First-principles data

Formula, Theory, Remark, Result
amorphous Hf54Sc35Sr11 oxide, r2SCAN, a learned potential made the glass, low-frequency dielectric constant 19.2
a-Ge₃₇Sb₁₄Se₁₀Te₃₉, r²SCAN with HSE06's shift, a learned potential made the glass, refractive index at a wavelength of 1550 nm 4.737
amorphous Si57Ca17Li14Ti12 oxide, r2SCAN, a learned potential made the glass, low-frequency dielectric constant 6.83
a-Sn₀.₆Zn₀.₃₃Al₀.₀₇O₁.₆₃₅, r²SCAN with HSE06's shift, a learned potential made the glass, refractive index at a wavelength of 633 nm 2.056